{"formula": "BaRhSiN", "sg": "P4/nmm, no. 129", "xc": "r2SCAN", "reflectance at a wavelength of 450 nm [%]": 35, "reflectance at a wavelength of 550 nm [%]": 38, "reflectance at a wavelength of 633 nm [%]": 40, "reflectance at a wavelength of 650 nm [%]": 40}
{"formula": "MoPd12Zn3", "sg": "P4/mmm", "xc": "r2SCAN", "reflectance at a wavelength of 450 nm [%]": 62, "reflectance at a wavelength of 550 nm [%]": 59, "reflectance at a wavelength of 633 nm [%]": 67, "reflectance at a wavelength of 650 nm [%]": 68}